Sc<sub>2</sub>S [P6<sub>3</sub>/mmc] was studied in HSEsol, where its N(E) within ~0.2 eV of E<sub>F</sub> equals 1.229 states/eV per atom.
Within BEEF-vdW, Sn<sub>6</sub>Ru<sub>4</sub>Y (001) [I-42m] (d<sub>slab</sub> = 14.7 Å) is found to have a N(E) within ~0.2 eV of E<sub>F</sub> of 0.493 states/eV per atom.
Within HSEsol, a (100)-oriented film of In<sub>5</sub>Nb<sub>2</sub> (roughly 10 Å in thickness, outermost In sites occupied by Al) is found to have a N(E) within ~0.2 eV of E<sub>F</sub> of 0.507 states/eV per atom.
Within LDA, Bi<sub>2</sub>Sn<sub>2</sub>Ca (10-11) [R-3m] (d<sub>slab</sub> = 11.6 Å) is found to have a N(E) within ~0.2 eV of E<sub>F</sub> of 0.469 states/eV per atom.